Calculations on FeCo$_2$Al$_3$ (space group P4/mmm, No. 123) with r2SCAN yield an unscreened Drude plasma energy of 3.27 eV, a minimum unscreened plasma energy over polarizations of 3.15 eV, a lowest plasmon energy of 19.66 eV, a solar absorptance α$_s$ (opaque) of 48 %, a luminous transmittance T$_{lum}$ for a 10 nm thin film of 27 % and a width of the hyperbolic region of 0.00 eV.
With r2SCAN, we obtain for YSi$_3$ (space group Cmcm, No. 63) an unscreened Drude plasma energy of 5.12 eV, a minimum unscreened plasma energy over polarizations of 2.74 eV, a lowest plasmon energy of 16.38 eV, a LSPR quality factor −ε′/ε″ (λ = 633 nm) of 0.26, a solar absorptance α$_s$ (opaque) of 39 % and a luminous transmittance T$_{lum}$ for a 10 nm thin film of 25 %.
Calculations on CuAu$_4$ZnAl$_2$ (space group R$\bar{3}$m, No. 166) with r2SCAN yield an unscreened Drude plasma energy of 8.80 eV, a minimum unscreened plasma energy over polarizations of 8.69 eV, a lowest plasmon energy of 15.64 eV, a LSPR quality factor −ε′/ε″ (λ = 633 nm) of 0.56, a solar absorptance α$_s$ (opaque) of 23 % and a luminous transmittance T$_{lum}$ for a 10 nm thin film of 21 %.
Calculations on Ta$_2$Rh$_2$Pt (space group C2/m, No. 12) with r2SCAN yield an unscreened Drude plasma energy of 4.03 eV, a minimum unscreened plasma energy over polarizations of 3.72 eV, a lowest plasmon energy of 13.56 eV, a solar absorptance α$_s$ (opaque) of 39 %, a luminous transmittance T$_{lum}$ for a 10 nm thin film of 16 % and a width of the hyperbolic region of 0.00 eV.
Calculations on BaMg$_9$Zn$_3$ (space group C2/m, No. 12) with r2SCAN yield an unscreened Drude plasma energy of 4.27 eV, a minimum unscreened plasma energy over polarizations of 3.60 eV, a lowest plasmon energy of 10.57 eV, a LSPR quality factor −ε′/ε″ (λ = 633 nm) of 1.3, a solar absorptance α$_s$ (opaque) of 21 % and a luminous transmittance T$_{lum}$ for a 10 nm thin film of 21 %.
With r2SCAN, we obtain for Ba2Pt6InAl (space group R-3m) an unscreened Drude plasma energy of 2.19 eV, a minimum unscreened plasma energy over polarizations of 1.04 eV, a lowest plasmon energy of 22.34 eV, a LSPR quality factor −ε′/ε″ (λ = 633 nm) of 0.10, a solar absorptance α$_s$ (opaque) of 44 % and a luminous transmittance T$_{lum}$ for a 10 nm thin film of 28 %.
Calculations on Y5Te3 (space group P63/mcm) with r²SCAN+rVV10 yield an unscreened Drude plasma energy of 2.82 eV, a minimum unscreened plasma energy over polarizations of 2.27 eV, a lowest plasmon energy of 15.52 eV, a LSPR quality factor −ε′/ε″ (λ = 633 nm) of 0.32, a solar absorptance α$_s$ (opaque) of 44 % and a luminous transmittance T$_{lum}$ for a 10 nm thin film of 39 %.
With r2SCAN, we obtain for YScZr$_2$ (space group Amm2, No. 38) an unscreened Drude plasma energy of 3.25 eV, a minimum unscreened plasma energy over polarizations of 2.97 eV, a lowest plasmon energy of 13.76 eV, a solar absorptance α$_s$ (opaque) of 42 %, a luminous transmittance T$_{lum}$ for a 10 nm thin film of 17 % and a width of the hyperbolic region of 0.00 eV.
Calculations on Hf2TaN4 (space group Fd-3m) with r2SCAN yield an unscreened Drude plasma energy of 3.61 eV, a lowest plasmon energy of 15.25 eV, a solar absorptance α$_s$ (opaque) of 61 %, a luminous transmittance T$_{lum}$ for a 10 nm thin film of 82 % and a mean ε2 over 800–2500 nm (interband only, no Drude term) of 6.5.
With r2SCAN, we obtain for Ta2Cu3Ge (space group P63/mmc) an unscreened Drude plasma energy of 3.49 eV, a minimum unscreened plasma energy over polarizations of 2.71 eV, a lowest plasmon energy of 18.48 eV, a LSPR quality factor −ε′/ε″ (λ = 633 nm) of 0.19, a solar absorptance α$_s$ (opaque) of 42 % and a luminous transmittance T$_{lum}$ for a 10 nm thin film of 27 %.
Calculations on Hf4SnTe5 (space group C2/m) with r²SCAN+rVV10 yield an unscreened Drude plasma energy of 3.21 eV, a minimum unscreened plasma energy over polarizations of 1.98 eV, a lowest plasmon energy of 17.58 eV, a solar absorptance α$_s$ (opaque) of 57 %, a luminous transmittance T$_{lum}$ for a 10 nm thin film of 38 % and a width of the hyperbolic region of 0.18 eV.
With r2SCAN, we obtain for V$_4$AuZnC$_2$ (space group P$\bar{6}$m2, No. 187) an unscreened Drude plasma energy of 2.92 eV, a minimum unscreened plasma energy over polarizations of 2.81 eV, a lowest plasmon energy of 12.50 eV, a solar absorptance α$_s$ (opaque) of 41 %, a luminous transmittance T$_{lum}$ for a 10 nm thin film of 17 % and a width of the hyperbolic region of 0.00 eV.
With r2SCAN, we obtain for Ca2Rh3Ir2B4 (space group Fmmm) an unscreened Drude plasma energy of 3.50 eV, a minimum unscreened plasma energy over polarizations of 3.20 eV, a lowest plasmon energy of 16.16 eV, a LSPR quality factor −ε′/ε″ (λ = 633 nm) of 0.03, a solar absorptance α$_s$ (opaque) of 50 % and a luminous transmittance T$_{lum}$ for a 10 nm thin film of 30 %.
With r2SCAN, we obtain for ordered YGa$_{4.5}$Al$_{0.5}$ (space group P4/mmm, No. 123) an unscreened Drude plasma energy of 5.97 eV, a minimum unscreened plasma energy over polarizations of 5.22 eV, a lowest plasmon energy of 14.11 eV, a LSPR quality factor −ε′/ε″ (λ = 633 nm) of 0.88, a solar absorptance α$_s$ (opaque) of 21 % and a luminous transmittance T$_{lum}$ for a 10 nm thin film of 10 %.
With r2SCAN, we obtain for VRu$_2$Zn (space group Cmcm, No. 63) an unscreened Drude plasma energy of 3.60 eV, a minimum unscreened plasma energy over polarizations of 3.19 eV, a lowest plasmon energy of 14.64 eV, a solar absorptance α$_s$ (opaque) of 37 %, a luminous transmittance T$_{lum}$ for a 10 nm thin film of 8 % and a width of the hyperbolic region of 0.00 eV.
With r2SCAN, we obtain for Ca$_2$PtZn$_2$ (space group C2/c, No. 15) an unscreened Drude plasma energy of 3.27 eV, a minimum unscreened plasma energy over polarizations of 2.94 eV, a lowest plasmon energy of 11.36 eV, a LSPR quality factor −ε′/ε″ (λ = 633 nm) of 0.97, a solar absorptance α$_s$ (opaque) of 35 % and a luminous transmittance T$_{lum}$ for a 10 nm thin film of 42 %.
Calculations on AuGaTe$_4$ (space group C2/m, No. 12) with r²SCAN+rVV10 yield an unscreened Drude plasma energy of 4.83 eV, a minimum unscreened plasma energy over polarizations of 2.23 eV, a lowest plasmon energy of 16.28 eV, a LSPR quality factor −ε′/ε″ (λ = 633 nm) of 0.33, a solar absorptance α$_s$ (opaque) of 33 % and a luminous transmittance T$_{lum}$ for a 10 nm thin film of 18 %.
With r2SCAN, we obtain for Y$_3$Pd$_2$Ag (space group Cmmm, No. 65) an unscreened Drude plasma energy of 5.67 eV, a minimum unscreened plasma energy over polarizations of 5.23 eV, a lowest plasmon energy of 10.91 eV, a LSPR quality factor −ε′/ε″ (λ = 633 nm) of 0.54, a solar absorptance α$_s$ (opaque) of 39 % and a luminous transmittance T$_{lum}$ for a 10 nm thin film of 50 %.
Calculations on YPdPb (space group P$\bar{6}$2m, No. 189) with r2SCAN yield an unscreened Drude plasma energy of 3.09 eV, a minimum unscreened plasma energy over polarizations of 1.73 eV, a lowest plasmon energy of 13.01 eV, a LSPR quality factor −ε′/ε″ (λ = 633 nm) of 0.10, a solar absorptance α$_s$ (opaque) of 44 % and a luminous transmittance T$_{lum}$ for a 10 nm thin film of 27 %.
With r2SCAN, we obtain for La$_3$CuAl$_3$Ge$_2$ (space group P$\bar{6}$2m, No. 189) an unscreened Drude plasma energy of 2.74 eV, a minimum unscreened plasma energy over polarizations of 2.35 eV, a lowest plasmon energy of 13.56 eV, a solar absorptance α$_s$ (opaque) of 43 %, a luminous transmittance T$_{lum}$ for a 10 nm thin film of 17 % and a width of the hyperbolic region of 0.00 eV.
Calculations on HoPdGa$_2$ (space group Cmcm, No. 63) with r2SCAN yield an unscreened Drude plasma energy of 4.47 eV, a minimum unscreened plasma energy over polarizations of 4.37 eV, a lowest plasmon energy of 14.18 eV, a LSPR quality factor −ε′/ε″ (λ = 633 nm) of 0.10, a solar absorptance α$_s$ (opaque) of 43 % and a luminous transmittance T$_{lum}$ for a 10 nm thin film of 27 %.
With r2SCAN, we obtain for RhPtZn$_2$ (space group Fm$\bar{3}$m, No. 225) an unscreened Drude plasma energy of 6.03 eV, a lowest plasmon energy of 19.43 eV, a LSPR quality factor −ε′/ε″ (λ = 633 nm) of 0.08, a solar absorptance α$_s$ (opaque) of 41 %, a luminous transmittance T$_{lum}$ for a 10 nm thin film of 26 % and a mean ε2 over 800–2500 nm (interband only, no Drude term) of 18.
Calculations on CaCu$_5$ (space group R32, No. 155) with r2SCAN yield an unscreened Drude plasma energy of 4.60 eV, a minimum unscreened plasma energy over polarizations of 3.95 eV, a lowest plasmon energy of 9.87 eV, a LSPR quality factor −ε′/ε″ (λ = 633 nm) of 0.61, a solar absorptance α$_s$ (opaque) of 35 % and a luminous transmittance T$_{lum}$ for a 10 nm thin film of 38 %.
With r2SCAN, we obtain for Rh$_3$IrIn$_4$ (space group P4/mmm, No. 123) an unscreened Drude plasma energy of 5.23 eV, a minimum unscreened plasma energy over polarizations of 4.67 eV, a lowest plasmon energy of 11.95 eV, a solar absorptance α$_s$ (opaque) of 45 %, a luminous transmittance T$_{lum}$ for a 10 nm thin film of 31 % and a width of the hyperbolic region of 0.00 eV.